First-principles data

crystal, space group, system, functional, site-averaged ⁷¹Ga isotropic chemical shielding [ppm], intersite spread of gallium-71 nuclear shielding constants [ppm]
Sr₃Ga₂O₆, I4/mmm, element: Ga, r2SCAN-L, 1642, 0